monoclinic zirconium(IV) oxide (#14), Ca_Zr, charge -1, spin 1/2, about C1 symmetry, nucleus: Zr with 7 O at 2.05 to 2.26 Å, 4.77 Å from the atom with the most spin
functional: PBEsol on HSE06 geometries
remark: this charge is never the stable one; the isotropic part lacks core polarization
axial ⁹¹Zr hyperfine coupling b (A∥ = a + 2b): -1.06 MHz

hafnium zirconate (#7), Mg_Hf-Va_O associate, polar orthorhombic phase, Hf and Zr in alternate (001) planes, charge -1, spin 1/2, on the O site with 2 Hf and 1 Zr at a mean 2.11 Å, about C1 symmetry, nucleus: Zr with 6 O at 2.02 to 2.23 Å, with the most spin
functional: DD-PBE0 on HSE06 geometries
remark: the isotropic part lacks core polarization
axial ⁹¹Zr hyperfine coupling b (A∥ = a + 2b): -12.0 MHz